Simulation summary

At the ωB97M-V/SMD//B3LYP-D4 with no outer waters level, the stepwise complex formation [TiCl5(H2O)]⁻ + Cl⁻ ⇌ [TiCl6]²⁻ + H2O in water (remark: this method missed its lab check; the method's mean absolute error on like measurements is 8.1 log units) shows a log10 of the binding constant at 25 °C of 2.0 and a standard Gibbs energy of reaction at 25 °C of -11.7 kJ/mol.

At the LC-ωPBE-D3(BJ)/SMD//B3LYP-D4 with no outer waters level, the reaction [Fe(C3H4N2)(H2O)5]³⁺ + C3H4N2 ⇌ [Fe(C3H4N2)2(H2O)4]³⁺ + H2O in aqueous solution (ligand, in any protonation state: imidazole) (remark: the same calculation in ωB97M-V/SMD missed its lab check; the method's mean absolute error on like measurements is 8.8 log units) shows a log10 of the binding constant at 25 °C of 7.3.

According to ωB97M-V/C-PCM//B3LYP-D4 with no outer waters, the stepwise complex formation [VF4(H2O)2]⁻ + F⁻ ⇌ [VF5(H2O)]²⁻ + H2O in water (remark: the same calculation in ωB97M-V/SMD missed its lab check) has a log10 of the binding constant at 25 °C of 8.2.

At the ωB97M-V/SMD//B3LYP-D4 with no outer waters level, the reaction [In(H2O)6]³⁺ + NH2OH ⇌ [In(NH2OH)(H2O)5]³⁺ + H2O in aqueous solution (ligand, in any protonation state: hydroxylamine) (remark: this method missed its lab check; the method's mean absolute error on like measurements is 8.1 log units) shows a log10 of the binding constant at 25 °C of 3.3 and a standard Gibbs energy of reaction at 25 °C of -19.1 kJ/mol.

At the LC-ωPBE-D3(BJ)/SMD//B3LYP-D4 with no outer waters level, [Ru(H2O)6]^3+ + HS^- <=> [Ru(HS)(H2O)5]^2+ + H2O (aqueous) (ligand, in any protonation state: sulfide) (remark: the same calculation in ωB97M-V/SMD missed its lab check; the method's mean absolute error on like measurements is 8.8 log units) shows a log10 of the binding constant at 25 °C of 27.5.

According to DLPNO-CCSD(T)/CBS//B3LYP-D4 plus ωB97M-V/SMD solvation with no outer waters, the aqueous equilibrium [Cu(H2O)4]⁺ + C2H3N4⁻ ⇌ [Cu(C2H4N4)(OH)] + 3 H2O (ligand, in any protonation state: 3-amino-1,2,4-triazole) (remark: the same calculation in ωB97M-V/SMD missed its lab check; the method's mean absolute error on like measurements is 9.5 log units) has a log10 of the binding constant at 25 °C of 19.4.

According to ωB97M-V/SMD//B3LYP-D4 with no outer waters, the aqueous equilibrium [Y(H2O)8]³⁺ + C6H5O7³⁻ ⇌ [Y(C6H5O7)(H2O)5] + 3 H2O (ligand, in any protonation state: citrate) (remark: this method missed its lab check; the method's mean absolute error on like measurements is 8.1 log units) has a log10 of the binding constant at 25 °C of 22.9 and a standard Gibbs energy of reaction at 25 °C of -130.8 kJ/mol.

According to ωB97M-V/SMD//B3LYP-D4 with no outer waters, the aqueous equilibrium [Ba(H2O)9]²⁺ + Cl⁻ ⇌ [BaCl(H2O)7]⁺ + 2 H2O (remark: this method missed its lab check; the method's mean absolute error on like measurements is 8.1 log units) has a log10 of the binding constant at 25 °C of 4.1 and a standard Gibbs energy of reaction at 25 °C of -23.6 kJ/mol.

According to PBE0-D3(BJ)/SMD//B3LYP-D4 with 12 explicit outer waters, the aqueous-phase ligand exchange [In(CH3N5)(OH)(H2O)4]²⁺ + CH2N5⁻ → [In(CH2N5)(CH3N5)(OH)(H2O)3]⁺ + H2O (ligand, in any protonation state: 5-aminotetrazolate) (remark: the same calculation in ωB97M-V/SMD missed its lab check; the method's mean absolute error on like measurements is 2.2 log units) has a log10 of the binding constant at 25 °C of 2.9.

At the PBE0-D3(BJ)/SMD//B3LYP-D4 with 12 explicit outer waters level, the aqueous equilibrium [In(H2O)6]³⁺ + C3H6NO2⁻ ⇌ [In(C3H6NO2)(H2O)4]²⁺ + 2 H2O (ligand, in any protonation state: L-alaninate) (remark: the same calculation in ωB97M-V/SMD missed its lab check; the method's mean absolute error on like measurements is 2.2 log units) shows a log10 of the binding constant at 25 °C of 10.4.

According to r2SCAN-D4/SMD//B3LYP-D4 with no outer waters, the reaction [Ru(C2H3N3)(H2O)5]³⁺ + C2H3N3 ⇌ [Ru(C2H3N3)2(H2O)4]³⁺ + H2O in aqueous solution (ligand, in any protonation state: 1,2,4-triazole) (remark: the same calculation in ωB97M-V/SMD missed its lab check; the method's mean absolute error on like measurements is 8.8 log units) has a log10 of the binding constant at 25 °C of 8.8.

At the r2SCAN-D4/SMD//B3LYP-D4 with 12 explicit outer waters level, the complexation reaction [CoCl5(H2O)]²⁻ + Cl⁻ = [CoCl6]³⁻ + H2O in water (remark: the same calculation in ωB97M-V/SMD missed its lab check; the method's mean absolute error on like measurements is 1.9 log units; a species may have a lower form; a closed shell was kept, though an open one is lower; a species often fell apart among outer waters) shows a log10 of the binding constant at 25 °C of -8.5.

At the r2SCAN-D4/SMD//B3LYP-D4 with 12 explicit outer waters level, the reaction [Mn(H2O)6]²⁺ + C3H4N2 ⇌ [Mn(C3H4N2)(H2O)5]²⁺ + H2O in aqueous solution (ligand, in any protonation state: imidazole) (remark: the same calculation in ωB97M-V/SMD missed its lab check; the method's mean absolute error on like measurements is 1.9 log units) shows a log10 of the binding constant at 25 °C of 2.0.

According to ωB97M-V/SMD//B3LYP-D4 with no outer waters, the reaction [Zn(C6H4O2)(H2O)4] + C6H4O2²⁻ ⇌ [Zn(C6H4O2)2]²⁻ + 4 H2O in aqueous solution (ligand, in any protonation state: catecholate) (remark: this method missed its lab check; the method's mean absolute error on like measurements is 8.1 log units) has a log10 of the binding constant at 25 °C of 23.3 and a standard Gibbs energy of reaction at 25 °C of -133.0 kJ/mol.

According to ωB97M-V/C-PCM//B3LYP-D4 with no outer waters, the reaction [Zn(C3H4N2)(H2O)5]²⁺ + C3H4N2 ⇌ [Zn(C3H4N2)2(H2O)4]²⁺ + H2O in aqueous solution (ligand, in any protonation state: imidazole) (remark: the same calculation in ωB97M-V/SMD missed its lab check) has a log10 of the binding constant at 25 °C of 6.2.

According to ωB97M-V/C-PCM//B3LYP-D4 with no outer waters, the aqueous equilibrium [Cu(H2O)6]²⁺ + C3H5O3⁻ ⇌ [Cu(C3H5O3)(H2O)4]⁺ + 2 H2O (ligand, in any protonation state: L-lactate) (remark: the same calculation in ωB97M-V/SMD missed its lab check) has a log10 of the binding constant at 25 °C of 11.6.

According to ωB97M-V/SMD//B3LYP-D4 with no outer waters, [Co(H2O)6]^3+ + HO2^- <=> [Co(HO2)(H2O)5]^2+ + H2O (aqueous) (ligand, in any protonation state: peroxide) (remark: this method missed its lab check; the method's mean absolute error on like measurements is 8.1 log units; a ligand is largely a radical, so the oxidation state is only formal) has a log10 of the binding constant at 25 °C of 40.1 and a standard Gibbs energy of reaction at 25 °C of -229.0 kJ/mol.

According to LC-ωPBE-D3(BJ)/SMD//B3LYP-D4 with no outer waters, the anation of aqueous [MoCl4(H2O)2] by Cl⁻ to give [MoCl5(H2O)]⁻ and H2O (remark: the same calculation in ωB97M-V/SMD missed its lab check; the method's mean absolute error on like measurements is 8.8 log units) has a log10 of the binding constant at 25 °C of 8.1.

At the r2SCAN-D4/SMD//B3LYP-D4 with no outer waters level, the aqueous equilibrium [Ru(H2O)6]³⁺ + C3H3NS ⇌ [Ru(C3H3NS)(H2O)5]³⁺ + H2O (ligand, in any protonation state: thiazole) (remark: the same calculation in ωB97M-V/SMD missed its lab check; the method's mean absolute error on like measurements is 8.8 log units) shows a log10 of the binding constant at 25 °C of 7.7.

At the ωB97M-V/SMD//B3LYP-D4 with no outer waters level, the solution-phase equilibrium C3H2O4²⁻ + [Pb(H2O)6]²⁺ ⇌ [Pb(C3H2O4)(H2O)3]⁰ + 3 H2O (solvent: water) (ligand, in any protonation state: malonate) (remark: this method missed its lab check; the method's mean absolute error on like measurements is 8.1 log units) shows a log10 of the binding constant at 25 °C of 12.2 and a standard Gibbs energy of reaction at 25 °C of -69.5 kJ/mol.

According to ωB97M-V/SMD//B3LYP-D4 with no outer waters, the aqueous-phase conversion of [Fe(H2O)6]³⁺ to [FeI(H2O)5]²⁺ by coordination of I⁻ and loss of H2O (remark: this method missed its lab check; the method's mean absolute error on like measurements is 8.1 log units) has a log10 of the binding constant at 25 °C of 6.7 and a standard Gibbs energy of reaction at 25 °C of -38.1 kJ/mol.

According to r2SCAN-D4/SMD//B3LYP-D4 with no outer waters, the aqueous equilibrium [Co(H2O)6]²⁺ + SO4²⁻ ⇌ [Co(SO4)(H2O)5] + H2O (ligand, in any protonation state: sulfate) (remark: the same calculation in ωB97M-V/SMD missed its lab check; the method's mean absolute error on like measurements is 8.8 log units) has a log10 of the binding constant at 25 °C of 11.8.

According to DLPNO-CCSD(T)/CBS//B3LYP-D4 plus ωB97M-V/SMD solvation with no outer waters, the aqueous equilibrium [YF4(H2O)3]⁻ + F⁻ ⇌ [YF5(H2O)]²⁻ + 2 H2O (remark: the same calculation in ωB97M-V/SMD missed its lab check; the method's mean absolute error on like measurements is 9.5 log units) has a log10 of the binding constant at 25 °C of 14.5.

According to PBE0-D3(BJ)/SMD//B3LYP-D4 with 12 explicit outer waters, the solution-phase equilibrium C4H5NO4²⁻ + [Zn(H2O)6]²⁺ ⇌ [Zn(C4H5NO4)(H2O)3]⁰ + 3 H2O (solvent: water) (ligand, in any protonation state: L-aspartate) (remark: the same calculation in ωB97M-V/SMD missed its lab check; the method's mean absolute error on like measurements is 2.2 log units) has a log10 of the binding constant at 25 °C of 11.9.